Calculated properties

An O atom (bonded to 2 In and 1 Ga; to 2 In and 2 Ga without the defect; 3.36 Å from the defect) at an O vacancy holding two H (charge +2; as one H on metal and a hydroxyl; the missing O was bonded to 1 In, 1 Ga and 1 Zn; nearest metals Zn at 1.9 Å, Ga at 1.9 Å, In at 2.3 Å, Ga at 3.3 Å and In at 3.7 Å) in amorphous In-Ga-Zn oxide (In:Ga:Zn = 3:2:1) was studied in HSE06 on r2SCAN geometries (remark: such values missed their lab check; a learned potential made the glass), where its C_Q (e²qQ/h) of ¹⁷O equals 4.73 MHz.
Within r²SCAN, polar orthorhombic (Pca21) ZrO2 with Ga on 6.25% of the cation sites and compensating vacancies on 1.56% of the O sites (clamped to the polar phase's (001) plane at +1% biaxial strain, in its own lowest orientation, one quasi-random Zr30Ga2O63 cell) (remark: not checked against measurements) is found to have an energy difference from the polar Pca2_1 film, E − E_film(Pca2_1) of -4.3 meV per formula unit.
Within r2SCAN on HSE06 geometries, Ta on Hf's site next to interstitial H in HfZrO4 (Pc) (polar orthorhombic phase, Hf and Zr in alternate (001) planes, charge -1, spin 1/2, about C1 symmetry, nucleus: Zr with 7 O at 2.03 to 2.27 Å, 3.42 Å from the atom with the most spin) (remark: not checked against measurements) is found to have a ⁹¹Zr quadrupole coupling constant CQ of 26.3 MHz.
Within HSE06 ΔSCF on r2SCAN+rVV10 geometries, a surface Cl atom (bonded to Si of the adsorbate; 3.6 Å above the adsorbate-free surface's top heavy atom) beside reacted Si2H6 (split into ClH3Si (with Cl from the slab, with no bond to the surface) and SiH3 (on Ge)) on Si0.5Ge0.5(100)-2×1 with 1 ML of Cl (one on every dimer atom) (adsorption density 0.82 nm⁻²) (remark: its lab check passed, but had no case like this; one random arrangement of the alloy; other products may be lower) is found to have a Cl 2p3/2 core-level binding energy (CLBE, from the surface's pre-adsorption vacuum level, aligned to one measured peak) of 205.21 eV.
interstitial H in the Si2N2O/Si(001) interface region (5.6 Å into Si from interface 1, 2 Si bonds at q = +1, 1 Si bonds at q = -1) was studied in HSE (remark: one site in one model; its depth differs with its charge; this method missed its lab check; includes rebonding), where its offset ΔQ of the potential energy minima in the configuration coordinate diagram, +1/-1 equals 4.8 amu^½ Å.
The band of the N-H stretch of weakly hydrogen-bonded NH bonded to two Si (one mode per cell) at the reacting site after the step N-H* + HfCl4 → N-HfCl3* + HCl on β-Si3N4(0001) with 6.0 NH2 and 6.0 NH per nm² (1.5 nm² cell) was studied in GGA-PBEsol (remark: not checked against measurements; the product may have lower forms), where its IIR per cell (E ⊥ surface) equals 15 km/mol.
Within GGA-PBEsol, Nb on Ga's site in beta-Ga2O3 (C2/m) (octahedral Ga site, charge +1, 1 unpaired electron) is found to have an on-site IFC of Nb (softest axis) of 20.0 eV/Å², an on-site force constant of Nb along the intermediate principal axis of 24.6 eV/Å² and an on-site spring constant k_max of niobium in the direction of greatest stiffness of 32.7 eV/Å².
An O atom (bonded to 2 In and 2 Ga; 3.35 Å from the defect) at an O vacancy holding one H (charge +1; as H on metal; the missing O was bonded to 1 In, 1 Ga and 1 Zn; nearest metals Ga at 1.9 Å, Zn at 1.9 Å, In at 2.2 Å, Ga at 3.5 Å and Ga at 3.5 Å) in InGaZnO4 (amorphous, quench rate = 3 K/ps) was studied in HSE06 on r2SCAN geometries (remark: such values missed their lab check; a learned potential made the glass), where its C_Q (e²qQ/h) of ¹⁷O equals 2.48 MHz.
Within ωB97M-V/SMD//B3LYP-D4 with no outer waters, the aqueous [Au(C2H3N3)2]⁺ ion (linear, singlet, ligand bound by 2 ring N, protonated at ring N ×2; ligand, in any protonation state: 1,2,4-triazole) is found to have a Wiberg bond order of the Au–N(ring) bond of 0.39.
Within PBEsol ΔSCF on r2SCAN+rVV10 geometries, a C atom (in C3H7AlO; bonded to 3 H and C; one of 2 alike) of the adsorbed product of the step O-H* + O-AlMe(OiPr)* → (O)2Al(OiPr)* + CH4 (earlier: AlMe2(OiPr) monomer binds at O-H and loses Me as CH4) on hydroxylated monoclinic HfO2(-111), with 2.3 terminal OH and 2.3 bridging OH per nm² (coverage 0.76 per nm²) (remark: not checked against measurements; the product may have lower forms) is found to have a C 1s core-level shift (CLS) referenced to the C atom with 3 H and one C as neighbors in an isolated AlMe2(OiPr) molecule of -0.57 eV.
Within HSE, interstitial oxygen near the interfaces of SiO2 on the polar basal faces of 4H-SiC (3.9 Å into the amorphous SiO2 from interface 2, the C face, (000-1), of 4H-SiC against SiO2, bonded to 2 Si at charge 0, bonded to 2 Si at charge -2, Fermi level at the VBM of 4H-SiC, against O2 molecules) (remark: one site in one model; includes a wider rearrangement of the stack; its rebonding leaves an atom further out short of a bond; the defect moves or rebonds away from this site; not converged with the cell's size; its depth differs with its charge; not checked against measurements) is found to have a formation energy, charge state -2 of 2.57 eV.
An O atom (bonded to 4 In; 3.55 Å from the defect) at interstitial H (charge -1; as a hydroxyl; nearest metals Zn at 2.4 Å, In at 2.6 Å, In at 2.7 Å, Zn at 2.8 Å and In at 2.9 Å) in a-InZnO (In:Zn = 2:1) was studied in HSE06 on r2SCAN geometries (remark: such values missed their lab check; a learned potential made the glass; it may ionize in a larger cell; metals trap two of the electrons, and in HSE06 such forms are almost never as stable as charge +1; includes a lasting rearrangement of the glass; the sign means little, as η is near 1), where its C_Q (e²qQ/h) of ¹⁷O equals 2.41 MHz.
A magnesium interstitial (Mg_{i}) in rock-salt lead selenide (#225) (optimal growth conditions for doping, Mg at -1.61 eV on a chemical-potential scale where the pure element is 0) was studied in r2SCAN+rVV10 with HSE06 band edges + a hydrogenic model with r2SCAN's band mass (remark: a lower state may be missing; not checked against measurements), where its defect formation energy ΔHD,q (q = +1, EF = EV) equals 1.05 eV and its defect formation energy ΔHD,q (q = 0, EF = EV) equals 1.77 eV.
the gas-phase dissociative ionization e⁻ + GeMe3(iPr) → GeMe3 + iPr⁺ + 2 e⁻ was studied in CCSD(T)//ωB97X-D3(BJ) (remark: not checked against measurements), where its 0 K thermochemical threshold energy equals 10.66 eV.
Within r²SCAN, a Zn atom (bonded to 4 O; 3.27 Å from the defect) at an O vacancy with one H 2.6 Å away (charge -1; as H on metal; the missing O was bonded to 2 In and 2 Zn; the metals nearest to the vacant site are In at 1.6 Å, In at 1.9 Å, Zn at 2.6 Å, Zn at 2.7 Å and Zn at 2.9 Å) in amorphous multicomponent oxide with In, Ga and Zn cations in a mole ratio of 5:1:6 (remark: such values missed their lab check; a learned potential made the glass; it may ionize in a larger cell; metals trap two of the electrons, and in HSE06 such forms are almost never as stable as charge +1) is found to have a C_Q (e²qQ/h) of ⁶⁷Zn of 21.7 MHz and a quadrupole asymmetry parameter η of 0.14.
Within RPBE//rev-vdW-DF2, the reaction CH3CH2OH* → CH3CH2O* + H* on Rh(111) precovered with 1.9 (EtCp) per nm² (1.57 nm² cell) (remark: it binds differently on the clean surface; the clean surface's cell may differ in width) is found to have a ΔETS relative to the clean surface (gas-phase reference for both) of 0.05 eV.
Within HSE06 (partly with r2SCAN force constants) + T-matrix and Boltzmann transport, a substitutional ruthenium impurity at the carbon site (Ru_{C}) in 4H-silicon carbide (4H structure, k site of the C sublattice, charge state 0, n_def = 1e20 cm⁻³, isotropic average) (remark: the same calculation in r2SCAN missed its lab check; from a small supercell, whose images affect the defect strongly; rough, as it relaxed to another structure than r2SCAN's; that move may be an artifact of one k-point) is found to have a κL at 200 K of 214 W/m-K, a κL at 400 K of 110 W/m-K and a κL at 600 K of 79.2 W/m-K.
HF2⁻ attack on a GeH(SiH3)2-OH cluster representing SiGe with Ge–O bond rupture in aqueous medium (associative attack at 1 molar etchant, with 3 more water molecules included explicitly) was studied in ωB97M-V/SMD//B3LYP-D4 (remark: this method missed its lab check; the change with temperature is unreliable), where its Gibbs free energy barrier at 80 °C (largest rise from the reactants or any preceding minimum) equals 53.7 kJ/mol and its log10 of the reaction rate per bond in 1/s from the Eyring equation at 80 °C with 1 M etchant equals 4.9.
Within DD-PBE0 on HSE06 geometries, the magnesium–magnesium complex (Mg_{B}–Mg_{B}) in cubic boron nitride (charge 0, spin 1, about C2v symmetry, nucleus: B with 4 N at 1.50 to 1.63 Å, 3.44 Å from the atom with the most spin, mean of 2 alike) (remark: probably depends on the cell's size) is found to have an isotropic component of the boron-11 hyperfine interaction of -5.59 MHz, a b(¹¹B) (A∥ = a + 2b) of 0.43 MHz, an e²qQ/h for ¹¹B of -0.69 MHz and a site spin magnetisation (Voronoi-cell integration) of -0.001 electrons.
Within HSE06 on r2SCAN geometries, an O atom (bonded to 2 In and 1 Ga; 3.44 Å from the defect) at interstitial H (charge +1; as a hydroxyl; nearest metals Zn at 2.4 Å, In at 2.6 Å, In at 2.7 Å, In at 2.8 Å and In at 3.4 Å) in amorphous multicomponent oxide with In, Ga and Zn cations in a mole ratio of 3:1:1 (remark: such values missed their lab check; a learned potential made the glass) is found to have a C_Q (e²qQ/h) of ¹⁷O of 4.80 MHz.
Within GGA-PBEsol, a single Co adatom on Ru(0001) with Cr in a quarter of its top layer (remark: the added element's arrangement is assumed) is found to have a d(ad–Cr), shortest, most stable site of 2.16 Å, a vertical adatom height in the most favourable adsorption site, referenced to the clean surface's outermost atom of 1.56 Å, a Bader charge at the most stable site of -0.04 e and an absolute value of the Hirshfeld-projected spin moment on the adatom, most stable site of 1.51 μ_B.
nickel thermal ALD on Ni(111), precursor Ni(CH2CHCH2)2, second reactant O2, third reactant H2 (doses: 10 Pa for 2 s then 100 Pa for 10 s then 100 Pa for 10 s, with 5 s purges) was studied in a mean-field microkinetic model on rev-vdW-DF2 (worse than guessing on published processes) (remark: this model missed its lab check; may miss an oxide, with no Hubbard U; the model has no sink for the precursor's carbon, so any that stays limits growth; by-products leave only because the model's crowding weakens their binding; unlimited, CVD-like growth from an endless supply of gas, with solid C favoured), where its net Ni deposition per ALD cycle at 300 °C equals 3.6 atoms/nm² and its net Ni deposition per ALD cycle at 400 °C equals 9.5 atoms/nm².
Within r2SCAN+rVV10, a surface Ir atom (bonded to 9 Ir, and to N of the adsorbate; 1.1 Å below the adsorbate-free surface's top heavy atom) beside intact adsorbed tBuNH2 on Ir(111)-(2×2)-O (θ = 1/4, fcc sites) (adsorption density 0.98 nm⁻²) is found to have a shortest Ir–Ir bond length of 2.72 Å, a longest Ir–Ir bond length of 2.77 Å and a d(Ir–N_ads) of 2.18 Å.
The band of the twist of GeH2 bonded to Ge and Si (mixed with the wag of GeH2 bonded to Ge and Si; one mode per cell) at the reacting site after the step Ge2H6(g) → Ge2H5* + H* (at the two atoms of one dimer (bare Si and bare Si)) on Si(001)-(2×1):H surface (termination intact outside the sites involved) (lateral cell size 2.4 nm²) was studied in GGA-PBEsol (remark: not checked against measurements; the product may have lower forms; rough, from few k-points), where its in-plane IR intensity per cell (x + y) equals 41 km/mol.
Within HSE, an O vacancy in amorphous In-Ga-Sn oxide (In:Ga:Sn = 4:1:1) (mean over sites) (remark: a learned potential made the glass; probably too shallow; leaves out levels buried in the valence band, so may be too shallow; some of its traps are shallow in r2SCAN, and may ionise in a larger cell) is found to have an occupied Kohn-Sham defect level with respect to the conduction band edge, charge 0 of -0.91 eV.
a ferroelectric Pca2_1 Hf0.5Zr0.5O2(001) film sandwiched between Ti-terminated TiN(111) electrodes under short-circuit conditions (8 cation planes thick, ordered alloy, rock-salt TiN strained to fit the film, abrupt single-domain model, polarization counted from cubic fluorite, with 1 O removed for each outermost cation at its top interface, polarized away from the top interface) was studied in TASK on r2SCAN+rVV10 geometries (remark: not checked against measurements; the film became distorted at an interface), where its Ez in the film (+z along the out-of-plane polarization) equals -4.8 MV/cm.
Within r²SCAN, an In atom (bonded to 6 O; 3.88 Å from the defect) at an O vacancy with two H 3.6 and 3.9 Å away (charge +2; as one H on metal and a hydroxyl; the missing O was bonded to 1 In and 3 Zn; the metals nearest to the vacant site are Zn at 1.7 Å, Zn at 2.2 Å, Zn at 2.2 Å, In at 2.5 Å and Zn at 3.0 Å) in amorphous In-Ga-Zn oxide (In:Ga:Zn = 2:1:3) (remark: such values missed their lab check, which had only other elements; a learned potential made the glass) is found to have a ¹¹⁵In quadrupolar coupling constant C_Q of 294 MHz and a quadrupole asymmetry parameter η of 0.67.
The carbon–zirconium complex (C_{O}–Zr_{Al}) in alpha-alumina (#167) (charge 0, spin 1/2, about C1 symmetry, nucleus: Al with 6 O at 1.85 to 1.98 Å, 4.56 Å from the atom with the most spin) was studied in DD-PBE0 on HSE06 geometries, where its ²⁷Al CQ equals 2.20 MHz and its site spin magnetisation (Voronoi-cell integration) equals 0.003 electrons.
substitutional W on the Cu sublattice at the (211) twin boundary of θ-CuAl2 (solute coverage 1.36 atoms/nm²) was studied in r²SCAN (remark: may include another fault beside the boundary), where its min. W-Cu interatomic distance, d_min equals 2.50 Å, its min. W-Al interatomic distance, d_min equals 2.53 Å and its normal expansion relative to the clean grain boundary equals 0.04 Å.
a bilayer of MoSiGeN4 (N-Si-N-Mo-N-Ge-N from the bottom) on MoSi2N4 in AbBcBbA CbBaBbC stacking (site order bottom to top, uppercase = anion, coherently strained layers) was studied in HSE06 on r2SCAN+rVV10 geometries (remark: not checked against measurements), where its Γ-point valence band edge referenced to the upper vacuum level equals -6.307 eV, its contribution of layer 1 from the bottom to the valence band maximum equals 20 %, its contribution of layer 2 from the bottom to the valence band maximum equals 80 %, its vacuum-aligned CBM at K (top-side vacuum reference) equals -4.212 eV, its layer-projected weight of the conduction band minimum (CBM) on layer 1 from the bottom equals 0.00 % and its layer-projected weight of the conduction band minimum (CBM) on layer 2 from the bottom equals 100 %.
An O atom (neighbours Zn at 1.95 Å (which has 4 O), Zn at 1.97 Å (4 O), In at 2.14 Å (5 O), In at 2.28 Å (4 O); 3.15 Å from the defect) at an O vacancy (charge 0; the missing O was bonded to 3 In and 1 Zn; nearest metals In at 2.0 Å, Zn at 2.4 Å, In at 2.5 Å, In at 2.5 Å and In at 3.0 Å) in amorphous multicomponent oxide with In, Ga and Zn cations in a mole ratio of 1:3:6 was studied in LAK with a full core hole on r2SCAN geometries (remark: such values missed their lab check; a learned potential made the glass; it may ionize in a larger cell), where its oxygen K-edge absorption threshold shift ΔE relative to the same atom in the absence of the defect equals -0.88 eV and its defect-induced shift of the same atom's O K-edge absorption centroid equals 0.02 eV.
An O atom (of a hydroxyl; neighbours Zn at 1.98 Å (which has 4 O), Zn at 2.02 Å (4 O), Zn at 2.03 Å (4 O); H at 1.008 Å; 1.01 Å from the defect) at interstitial H (charge +1; as a hydroxyl; nearest metals Zn at 2.4 Å, Zn at 2.5 Å, Zn at 2.5 Å, Zn at 2.6 Å and Zn at 2.6 Å) in a-GaZnO (Ga:Zn = 1:5) was studied in HSE06 ΔSCF on r2SCAN geometries (remark: a learned potential made the glass; without the cell's charged background, about 0.2 eV higher per unit of positive charge), where its oxygen 1s core-level binding energy minus its mean value in the film without defects equals 1.12 eV.